compound, space group, case, theory, remark, result
Ge on Ti's site in amorphous Ru50Ti50, -, mean over sites, PBEsol on r2SCAN geometries, not checked against measurements; a learned potential made the glass; only 1 site gave a value, substitution energy (against bulk Ge and bulk Ti) -0.10 eV
β-Si₃N₄(0001) with NH₂ and NH coverages of 6.0 and 6.0 nm⁻², -, "band of the N-H stretch of hydrogen-bonded NH2 bonded to Hf and Si (one mode per cell) at the reacting site after the step N-HfCl2(NH2)* + NH3 → N-HfCl(NH2)2* + HCl (earlier: HfCl4 binds at N-H and loses Cl as HCl, then NH3 replaces the grafted group's Cl with NH2, releasing HCl), 1.5 nm² surface cell", GGA-PBEsol, the product may have lower forms, mean length of the stretching bonds 1.056 Å
CH₂CH₂OH adsorbed on Mo(110) with a precoverage of 1.7 C₆H₆ nm⁻², -, supercell area of 1.75 nm², r2SCAN+rVV10//rev-vdW-DF2, the same calculation in rev-vdW-DF2 missed its lab check on clean surfaces; the clean surface was searched harder than the layer; the clean surface's cell may differ in width, change in adsorption energy from the clean surface (positive if weaker) 0.29 eV
MgZnSe₂, No. 115, "point defect Ge_Mg, ordered alloy", DD-RSH-CAM, a further charge may be stable, highest stable charge 2 e; lowest stable charge 0.00 e